Computed values

With r²SCAN+SOC, we obtain for Sc<sub>2</sub>SnSb (Cmcm) an average DOS within approximately ±0.2 eV of the Fermi level of 0.373 states/eV per atom.

Calculations on Hf<sub>2</sub>S<sub>3</sub> (C2/m) with mBEEF yield an average DOS within approximately ±0.2 eV of the Fermi level of 0.398 states/eV per atom.

With WC, we obtain for ZrMo<sub>5</sub> (Cmmm) an average DOS within approximately ±0.2 eV of the Fermi level of 0.502 states/eV per atom.

Calculations on Ti<sub>6</sub>InBi (Pm-3) with WC yield an average DOS within approximately ±0.2 eV of the Fermi level of 1.684 states/eV per atom.

In the lab, Mn3Pt (phase not stated) shows an ordered moment of 3 μB (for Mn, triangular structure, neutron diffraction). With BLYP, we obtain for Mn3Pt (Pm-3n) (spins up-up-down) an average DOS within approximately ±0.2 eV of the Fermi level of 1.297 states/eV per atom, a spin polarization near E<sub>F</sub> of 19.19 % and a highest spin moment of any atom of 2.292 μB.

With MS2, we obtain for Zr5Sb (Cmmm) an average DOS within approximately ±0.2 eV of the Fermi level of 1.111 states/eV per atom.

With vdW-DF2, we obtain for Sc<sub>2</sub>ZnSb<sub>4</sub> (P-4m2) (remark: doubtful: the k-mesh, or the interpolation on it, may be too coarse) an average DOS within approximately ±0.2 eV of the Fermi level of 0.401 states/eV per atom.

Calculations on germanium selenide (GeSe) (P6<sub>3</sub>/mmc) with LDA yield an average DOS within approximately ±0.2 eV of the Fermi level of 0.189 states/eV per atom, an average v<sub>F</sub> of 7.064 10⁵ m/s and a total energy with respect to the Pmma structure of -56.87 meV atom⁻¹.